First-principles data

CCSD(T)//ωB97X-D3(BJ) gives e + YCl$_{2}$(NCO) → NCO + YCl$_{2}$+ + 2e (dissociative ionization, gas phase) (remark: not checked against measurements) a thermodynamic threshold energy at 0 K of 12.00 eV.